Within r2SCAN with HSE06 band edges, a film of Y3Si5 on silicon(001), with Ag segregated at the interface (remark: this method failed its lab check) is found to have an electron barrier height of 0.30 eV and a hole barrier height of 0.82 eV.
Within r2SCAN+rVV10, Ru(0001) on SrO(001) (rock salt structure) (remark: this method failed a lab check: a work of adhesion's change between two substrates) is found to have a W_sep of 0.94 J m-2, a min(W_sep, 2γ_metal) of 0.94 J m-2 and a contact angle θ of 135 degrees.